First-principles data

r2SCAN gives Ca3Ag4Ga4 in Immm, #71 a bulk modulus of 56 GPa.